First-principles data

We ran PBEsol on Y2Zn4Al3Ga [C222] and found that its calculated band gap is 0.00 eV.

We ran rev-vdW-DF2 on 1T-HfSe2 [P-3m1] (under uniaxial strain of -1.6% in the [1-100] direction) and found that its atomic volume is 24.7 Å3/atom.